rhombohedral Ca2RuAgO6 [R3, rhombohedral], neutral Vac_Ru center, 40 atoms per supercell
functional: MS1
cell spin magnetic moment: 2 Bohr magnetons
max. atomic spin moment ms: 0.580 Bohr magnetons

Mo2VSnS8 [P3m1], In substituting for Mo (site 1 of 2), 1 in 6
functional: DFT (r2SCAN)
remark: doubtful
cell spin magnetic moment: 3.059 Bohr magnetons

wolframite-type ScNbO4 [P2/c], Sn substituting for Nb, 1 in 8
functional: DFT (r2SCAN)
cell spin magnetic moment: 1 Bohr magnetons
max. atomic spin moment ms: 0.267 Bohr magnetons

yttrium(III) iodide, Hf_Y center in a sheet, 1-in-8 replacement
functional: DFT-PBEsol
cell spin magnetic moment: 1 Bohr magnetons
max. atomic spin moment ms: 0.492 Bohr magnetons